First-principles data

crystal	symmetry	system	theory	remark	ZFS parameter D (spin-spin only) [MHz]	absolute value of the rhombic ZFS parameter E (spin-spin part) [MHz]
4H-SiC	P63mc	vacancy of C next to a vacancy of Si, 4H polytype, charge 0, spin 1, on the hexagonal site of Si and the quasi-cubic site of C, about Cs symmetry	HSE	such values missed their lab check; the ground state is unsure; not corrected for spin contamination; values under 150 MHz may be the supercell's	1896	62